First-principles data

* ferroelectric o-phase (Pca21) Hf0.5Zr0.5O2 (001) layer between two grounded W (110) contacts, 8 cation planes thick, ordered alloy, bcc W strained to fit the film, abrupt single-domain model, polarization counted from cubic fluorite, with 1/2 O removed for each outermost cation at its top interface: PBEsol on r²SCAN+rVV10 geometries (remark: not checked against measurements) interface-averaged electron Schottky barrier in the up-polarized state minus that in the down-polarized state -0.42 eV, excess energy of the P↑ state over the P↓ state 0.19 J m-2